Calculated properties

a Si dangling bond (backed by two Ge and one Si) with added F near the interface of HfO2/SiO2 on Si0.75Ge0.25(001) strained to Si (0.6 Å into the Si0.75Ge0.25 from interface 4, the lower (001) face of Si0.75Ge0.25 against SiO2) was studied in HSE06 (remark: one site in one model; shallow levels aren't counted; a lower structure may be missing), where its stable charge state for EF from EV to EC in Si0.75Ge0.25 equals 0.00 e. Within HSE06, an O dangling bond (backed by one Si) with added H near the interface of SiO2 on Si0.75Ge0.25(001) strained to Si (5.4 Å into the amorphous SiO2 from interface 1) (remark: one site in one model; shallow levels aren't counted; a lower structure may be missing) is found to have a stable charge state for EF from EV to EC in Si0.75Ge0.25 of 0.00 e.